* GeSi3 (space group P3m1), +1.6% biaxial strain in the (0001) plane, other dimensions held: DFT (PBEsol) (remark: doubtful: the gap is so narrow that the bands may be inverted) harmonic mean of the directional hole effective masses 0.183 m₀
* WSiAs (space group P4/nmm): DFT (PBE) density of electronic states g(E) within roughly 0.2 eV on either side of the Fermi level 0.522 states/eV per atom
* CaMg₂As₂ (space group P3̄m1), cell parameters taken from CaMg₂Sb₂: PBEsol+D3(BJ) harmonic mean of the directional hole effective masses 0.194 m₀
* ordered NiGe₀.₂₅Si₀.₇₅ (space group R3): PET-OMAD-S (machine-learned potential) elastic stiffness coefficient c44 25.73 GPa, Poisson's ratio (Hill) 0.402, isotropic aggregate VP 5.536 km/s, aggregate shear-wave velocity VS 2.240 km/s, Debye characteristic temperature from elastic data 334.1 K